VPt₂Se₄Te₂ in C2/m | PBEsol+DMFT | maximum PM-phase persistent d-shell moment 1.995 μB | max. d-shell μ_inst 2.464 μB
Mn₂FeCo₇ in P1 | PBEsol | D_calc 8.852 g/cm³ | average nearest-neighbor distance ⟨d_NN⟩ 2.386 Å | a-axis lattice constant 4.616 Å | b-axis length 4.619 Å | lattice constant c 6.078 Å | mean interatomic distance between iron and its 8 nearest neighbouring atoms 2.400 Å